Task: estimate the MACE-MPA-0 (machine-learned potential) result for MoSSe (P-6m2) (remark: doubtful: it includes the strain energy of another functional's geometry).
Answer: formation energy -0.73 eV per atom

Task: estimate the rev-vdW-DF2 result for GeBiSbS₄ (R3m).
Answer: formation energy -0.36 eV per atom

Task: estimate the r2SCAN result for PdMoTe₄ (P3̄m1) (remark: doubtful: it includes the strain energy of another functional's geometry).
Answer: formation energy -0.13 eV per atom

Q: What does MACE-MPA-0 (machine-learned potential) give for Al₃PAs₂ (Imm2)?
A: The formation energy is -0.54 eV per atom.

Q: What does PBE+D3(BJ) give for BiSbSeTe₂ (Cm)?
A: The formation energy is -0.21 eV per atom.

Q: What does r2SCAN give for Al₂SeS (P6̄m2) (remark: doubtful: it includes the strain energy of another functional's geometry)?
A: The formation energy is -0.92 eV per atom.

Task: estimate the PBEsol result for W₃MoO₁₂ (P4/mmm).
Answer: formation energy -2.13 eV per atom

Task: estimate the MACE-MPA-0 (machine-learned potential) result for SnWSe4 (P2/m) (remark: doubtful: it includes the strain energy of another functional's geometry).
Answer: formation energy -0.24 eV per atom

Task: estimate the PBEsol result for Ge₃Si₃N₈ (R3).
Answer: formation energy -0.65 eV per atom

Task: estimate the PBEsol result for RuIr (P4/mmm).
Answer: formation energy -0.03 eV per atom

Task: estimate the r2SCAN result for RhNiCuAl₃ (P4mm) (remark: doubtful: it includes the strain energy of another functional's geometry).
Answer: formation energy -0.68 eV per atom

Task: estimate the SevenNet-l3i5 (machine-learned potential) result for EuLiO₂ (R3̄m).
Answer: formation energy -2.30 eV per atom

Task: estimate the SCAN result for SnSi₂ (Imm2) (remark: doubtful: it includes the strain energy of another functional's geometry).
Answer: formation energy 0.16 eV per atom

Task: estimate the PET-MAD-S 1.6 (machine-learned potential) result for GaAlNSb (Pmm2).
Answer: formation energy -0.23 eV per atom

Task: estimate the PBE result for SrPbRu2O6 (Pmma) (Pmma order with 67% unlike pairs).
Answer: formation energy -1.36 eV per atom

Q: What does MACE-MPA-0 (machine-learned potential) give for RbLiPb₂Cl₆ (P4/mmm)?
A: The formation energy is -1.38 eV per atom.

Q: What does PET-MAD-S 1.6 (machine-learned potential) give for Pb2TeSe (P4/mmm) (remark: doubtful: it includes the strain energy of another functional's geometry)?
A: The formation energy is -0.57 eV per atom.

Q: What does r2SCAN give for InGa₅N₅Sb (P3m1) (remark: doubtful: it includes the strain energy of another functional's geometry)?
A: The formation energy is -0.26 eV per atom.

Q: What does r2SCAN give for Mn₅B₂Si (I4/mcm)?
A: The formation energy is -0.35 eV per atom.

Task: estimate the SevenNet-l3i5 (machine-learned potential) result for Ag2CuIn3Sn2 (Pm) (remark: doubtful: it relaxed to a cell whose proportions differ from the given one's by over 8%).
Answer: formation energy 0.03 eV per atom

Task: estimate the rev-vdW-DF2 result for Sc4C2Ge (R3m).
Answer: formation energy -0.25 eV per atom

Q: What does r2SCAN give for GeSiO₄ (P2₁) (remark: doubtful: it includes the strain energy of another functional's geometry)?
A: The formation energy is -2.38 eV per atom.

Q: What does SevenNet-l3i5 (machine-learned potential) give for Cd₃S₂Se (P3m1)?
A: The formation energy is -0.64 eV per atom.

Q: What does SevenNet-l3i5+D3(BJ) (machine-learned potential) give for KH2PO3Te (Cm)?
A: The formation energy is -1.39 eV per atom.

Q: What does PBE give for LaNaTi₂O₆ (P4/mmm)?
A: The formation energy is -3.06 eV per atom.

Task: estimate the PBEsol result for Cd5ZnS5Se (P31m).
Answer: formation energy -0.65 eV per atom

Q: What does PBEsol give for SrAsNO₂ (P4/mmm)?
A: The formation energy is -1.24 eV per atom.

Task: estimate the MACE-MPA-0 (machine-learned potential) result for CoAl₅ (R3̄c).
Answer: formation energy -0.11 eV per atom

Q: What does PBEsol give for BeZn₂S₂Se (P3m1)?
A: The formation energy is -0.77 eV per atom.

Task: estimate the PBEsol result for HfZrGeTiO₈ (I4̄).
Answer: formation energy -3.00 eV per atom

Q: What does MACE-MPA-0 (machine-learned potential) give for wolframite-type ScNbO₄?
A: The formation energy is -3.19 eV per atom.

Task: estimate the PBEsol result for Ga₃As₂Sb (P3m1).
Answer: formation energy -0.22 eV per atom